Simulation summary

HSE run on 3R-MoTe2, (0001) biaxial strain, ε = +1.5% finished: calculated Eg = 1.03 eV; vs measured: unstrained MoTe2 (2H): band gap 1.0 eV (approximate value)
HSE run on ZnAu2GeTe4 [I-42m] finished: calculated Eg = 0.00 eV
HISS run on In3AuAs2Te2 [P-4m2], 6 GPa finished: calculated Eg = 0.60 eV
DD-RSH-CAM run on Ga2Al2SbAs3 [Pmm2] finished: calculated Eg = 1.24 eV
r²SCAN run on pseudocubic Si3P4 [P-43m] finished: calculated Eg = 0.63 eV
DD-r2SCANH run on H3F2 [P1], 3 GPa finished: calculated Eg = 14.82 eV
GGA-PBEsol run on Tl2MgSiSe4 [I-42m], (001) biaxial strain, ε = -1% finished: calculated Eg = 0.43 eV
HSE run on SnCu4As10 [R3m] finished: calculated Eg = 0.62 eV
HSE run on MgSrSeTe [R3m] finished: calculated Eg = 2.60 eV
r2SCAN+SOC run on VIn3Se4 [I-43m] finished: calculated Eg = 1.41 eV
HSE run on AgYSrSe3 [Cmcm], using the SrLaAgSe3 cell parameters finished: calculated Eg = 2.30 eV
HSE run on ZnAuNb4C2 [P-6m2], using the Nb4AuAlC2 cell parameters finished: calculated Eg = 0.00 eV